Calculated properties

- HZO in Pc, substitutional strontium on the hafnium site complexed with substitutional scandium on the hafnium site, polar orthorhombic phase, Hf and Zr in alternate (001) planes, charge 0, spin 1/2, about C1 symmetry, nucleus: Zr with 7 O at 2.01 to 2.29 Å, 4.04 Å from the atom with the most spin: r²SCAN on HSE06 geometries (remark: a lower, rearranged state exists; the isotropic part is numerically unsure by about 3 MHz; the isotropic part lacks core polarization; in a test radical the isotropic part was over 25% off the all-electron value) ⁹¹Zr Fermi contact term A_iso -17.5 MHz
- m-zirconia, substitutional hafnium on the zirconium site complexed with substitutional aluminum on the zirconium site, charge 0, spin 1/2, about C1 symmetry, nucleus: Zr with 7 O at 2.05 to 2.32 Å, 2.32 Å from the atom with the most spin: r²SCAN on HSE06 geometries (remark: a lower, rearranged state exists; the isotropic part is numerically unsure by about 3 MHz; the isotropic part lacks core polarization; in a test radical the isotropic part was over 25% off the all-electron value) ⁹¹Zr Fermi contact term A_iso 8.46 MHz
- zircon-type ZrSiO4, zirconium vacancy, charge -1, spin 1/2, about C1 symmetry, nucleus: Zr with 8 O at 1.98 to 2.38 Å, 2.38 Å from the atom with the most spin: DD-PBE0 on HSE06 geometries (remark: this charge is never the stable one; the state is in doubt; the isotropic part is numerically unsure by about 3 MHz; the isotropic part lacks core polarization) ⁹¹Zr Fermi contact term A_iso 7.37 MHz